Computed values

formula  symmetry  system  functional  remark  result
a-InGaZnO4  -  Ga atom (bonded to 4 O at 1.80 to 1.85 Å) (the higher in coupling of 2 such), defect-free, melt-quenched sample 5  LAK on r2SCAN geometries  such values missed their lab check; a learned potential made the glass  quadrupole coupling C_Q of ⁷¹Ga 14.7 MHz
shorted PbZr0.5Ti0.5O3 FeCAP (P4mm phase, (001) orientation) with NiO2-terminated LaNiO3(001) on both sides  -  17 cation planes thick, ending in PbO, ordered alloy, cubic perovskite LaNiO3 strained to fit the film, abrupt single-domain model, at the interface that the polarization points toward  r2SCAN+rVV10  not checked against measurements; the electrode is strained by up to 5.1%  areal density of contacts from the film's Pb to the electrode's La 6.3 per nm²; shortest length of contacts from the film's Pb to the electrode's La 3.48 Å; mean length of contacts from the film's Pb to the electrode's La 3.48 Å
a-GaZnO (Ga:Zn = 1:5)  -  Zn atom (neighbours O at 1.87, 1.92, 2.16 and 2.20 Å; nearest metal Zn at 2.84 Å; 4.93 Å from the defect) at an O vacancy (charge +1; the missing O was bonded to 4 Zn; nearest metals Zn at 1.6 Å, Zn at 2.1 Å, Zn at 2.7 Å, Zn at 2.7 Å and Ga at 3.2 Å)  LAK on r2SCAN geometries  not checked against measurements; a learned potential made the glass; the isotropic part lacks core polarization; this form is never the stable one in HSE06  isotropic ⁶⁷Zn hyperfine coupling 6.7 MHz; principal ⁶⁷Zn hyperfine value (smallest in size) 5.8 MHz; principal ⁶⁷Zn hyperfine value (middle in size) 6.5 MHz; principal ⁶⁷Zn hyperfine value (largest in size) 7.9 MHz
a free-standing (001) film of 8 cation layers cut from polar orthorhombic (Pca21) Hf0.5Zr0.5O2  -  polar axis c, Hf and Zr in alternate planes, with 2 × (O replaced by 2 F) on each face per 26 Å² cell, faces named by its polarization as cut  HSE06 on r2SCAN+rVV10 geometries  not checked against measurements; the film left that phase as it relaxed, and what it became depends on the search; the k-mesh can miss a band edge  ionisation energy (polarization's positive face) 8.57 eV; ionisation energy (polarization's negative face) 8.58 eV; electron affinity (polarization's positive face) 3.12 eV; electron affinity (polarization's negative face) 3.13 eV; theoretical band gap (counting any surface states) 5.45 eV
epsilon-Au3In  -  r2SCAN-optimized geometry with lattice parameters a < c < b  r2SCAN + Boltzmann transport with a constant relaxation time  this method missed its lab check on Hall coefficients for a constant mean free path; the mean Hall coefficient's sign depends on the scattering that is assumed  ordinary weak-field Hall coefficient at 295 K (negative if electron-like) (field along a) -0.424 ×10⁻¹⁰ m³/C; ordinary weak-field Hall coefficient at 295 K (negative if electron-like) (field along b) -0.039 ×10⁻¹⁰ m³/C; ordinary weak-field Hall coefficient at 295 K (negative if electron-like) (field along c) 0.118 ×10⁻¹⁰ m³/C; ordinary weak-field Hall coefficient at 295 K (negative if electron-like) (averaged over directions) -0.115 ×10⁻¹⁰ m³/C
Pt  Fm-3m  interstitial B, most stable site, B next to 6 Pt, B taken from B2H6 with release of H2  r²SCAN  this method missed its lab check on heats of solution; run without spin, though r2SCAN would give the crystal moments  solution energy (without zero-point energy) -0.21 eV; solution energy (with zero-point energy) -0.55 eV
isolated neutral La–Lu atom pair  -  lowest electronic state found, relative to the separated-atom limit  scalar-relativistic CCSD(T)  not checked against measurements  interaction energy (1.2 Å apart) 126.2 eV; interaction energy (1.3 Å apart) 83.96 eV; interaction energy (1.4 Å apart) 55.82 eV; interaction energy (1.5 Å apart) 37.26 eV; interaction energy (1.6 Å apart) 24.95 eV; interaction energy (1.8 Å apart) 10.97 eV
a-AlF3  -  reaction Al(Me2amd)* + F* + H(Me2amd)(g) → Al(Me2amd)2* + HF(g) (Me2amd = N,N'-dimethylacetamidinate) at a top Al atom (originally bonded to 5 F), 1.39 nm² supercell  rev-vdW-DF2//r2SCAN+rVV10  not checked against measurements; one site of one small amorphous model  reaction energy of the ligand's uptake 0.01 eV
F-43m InP containing 3.1×10²⁰ cm⁻³ of Se_P defects (1.56% of P sites)  -  ordered neutral dopants, r2SCAN+rVV10 lattice parameters of the pristine host, spin-orbit coupling neglected  r²SCAN  not checked against measurements  shift of the valence band edge on doping (aligned at the host's cores) -0.028 eV; spectral weight kept by the valence band edge 99 %; share of the valence band edge on Se 0.6 %; shift of the conduction band edge on doping (aligned at the host's cores) -0.047 eV; spectral weight kept by the conduction band edge 99 %; share of the conduction band edge on Se 0.9 %
gaseous PhCF3⁺  -  doublet, cation of: trifluoromethylbenzene  ωB97X-D3(BJ)  -  zero-point energy 2.834 eV
isolated neutral Fe–Tc atom pair  -  lowest unrestricted SCF solution located  scalar-relativistic LDA  unlike r2SCAN's  net number of unpaired spins (1.3 Å apart) 1; net number of unpaired spins (1.6 Å apart) 1; net number of unpaired spins (2 Å apart) 5
ScCp2Cl dechlorination (ScCp2Cl* + Al(C2H5)2* → ScCp2* + Al(C2H5)2Cl*) over Al/Sc-terminated Al3Sc(111)  -  -  r2SCAN+rVV10//rev-vdW-DF2  the same calculation in rev-vdW-DF2 missed its lab check; the path may rise further; only an estimate, as no saddle converged  activation barrier from the separately adsorbed reactants 0.53 eV
amorphous HfO2 with 6.7×10¹⁴ OH/cm²  -  reaction O-[C3H7Cl2Si]* + HfCp(NMe2)3 → O-Hf(C5H5)(NMe2)2* + [C3H7Cl2Si]NMe2* (HfCp(NMe2)3 = (cyclopentadienyl)tris(dimethylamido)hafnium) at a full inhibitor layer of trichloro(propyl)silane (bound by Si(nPr)Cl3 + H* → SiC3H7Cl2* + HCl; 2.5 per nm²), less one molecule per cell,, at a gas pressure of 10 Pa, in a 1.19 nm² simulation cell  transition-state theory on HSE06-D3(BJ)//r2SCAN+rVV10  not checked against measurements; one patch of a glass that a learned potential made; with estimated vibrations  log10 of the rate constant of the reaction from the adsorbed state in s⁻¹ (250 °C) -13.1
the gas-phase reaction Al(CH3CH(CH2)CH3)Cl2 → Al(CH3CH(CH2)CH3)Cl + Cl  -  -  a collision-limit estimate on r2SCAN-D4//PBE0-D3(BJ) with Lindemann falloff  not checked against measurements  log10 of an upper bound on the rate constant in s⁻¹ (300 °C, in 100 Pa of N2) -27.8
Ru(10-11) with adsorbed CCHCHCO  -  -  rev-vdW-DF2  -  net Bader charge on the adsorbate -1.23 e; work function change on adsorption (one adsorbate per 0.93 nm²) -0.53 eV; highest harmonic wavenumber of the adsorbate 3086 cm-1
tetragonal (P42/nmc) ZrO2 with Gd on 12.5% of the cation sites, Ge on 6.25% of the cation sites and compensating vacancies on 3.12% of the O sites  -  stress-free, one quasi-random Zr26Gd4Ge2O62 cell  r2SCAN+rVV10  -  volume per cation site 34.03 Å³
wurtzite ZnO  P63mc  C on O's site, charge -1, Cs symmetry, local vibrational mode: the highest of 3, mainly a stretch of Zn-C  HSE06 at r2SCAN's lattice  its lab check passed, but had no case like this  harmonic wavenumber 635 cm-1
uncovered (110) face of molybdenum  -  C atom (in C5H13O2Si; bonded to 3 H and C) of reacted Si(nPr)(OMe)3 (split into C5H13O2Si (on Mo) and CH3O (on Mo)), adsorption density 0.65 nm⁻²  r2SCAN+rVV10  other products may be lower  shortest bond length C-H 1.09 Å; longest bond length C-H 1.10 Å; bond length C-C 1.52 Å; height above the adsorbate-free surface's top heavy atom 3.9 Å
V_O in a-In-Ga-Zn-O (In:Ga:Zn = 5:1:6)  -  162-atom cell, configuration 4  HSE06 + transition-state theory with r2SCAN prefactors  a learned potential made the glass; not checked against measurements  activation energy of the defect's diffusivity (charge +2, 100 to 400 °C) 1.29 eV; log10 of the diffusivity's Arrhenius prefactor in cm²/s (charge +2, 100 to 400 °C) -1.2
Ce-doped t-ZrO2 (P42/nmc, 6.25% Ce on cation sites)  -  coherent with the (001) plane of the polar phase at 0% biaxial strain, in its own most stable orientation, one SQS supercell (Zr30Ce2O64)  DFT-LDA  not checked against measurements  mean optical permittivity 5.71
Ta(NH2)I4 adsorbate on an ε-TaN(10-11) slab with N termination  -  -  rev-vdW-DF2  some starts fell apart, so it may be short-lived  N-H bond length within the adsorbate 1.03 Å
EtSH adsorbed on β-Si3N4(0001) with 6.0 NH2 and 6.0 NH per nm²  -  coverage 0.67 per nm², intact  r2SCAN+rVV10  -  deformation energy of the surface 0.01 eV; deformation energy of the adsorbate 0.00 eV; interaction energy of the deformed adsorbate and surface -0.44 eV; nonlocal dispersion term of the adsorption energy -0.23 eV
perovskite SrTiO3 with 1 Sr replaced by La and 1 Ti by Al in a supercell of 4 formula units  -  zero-stress geometry in P1, lowest-energy atomic arrangement found, axes chosen so that a_pc ≤ b_pc ≤ c_pc  GGA-PBEsol  not checked against measurements; functionals disagree on whether it's polar; the cell is polar, so this may be a frozen ferroelectric's response; omits the quantum motion that keeps real SrTiO3 non-polar; includes local shifts around the defects  ionic polarization from formal charges 3.4 μC/cm²
gas-phase ion-pair formation e⁻ + toluene → Ph⁺ + CH3⁻ + e⁻  -  -  PBE0-D3(BJ)//ωB97X-D3(BJ)  not checked against measurements  thermochemical threshold energy at 0 K 12.62 eV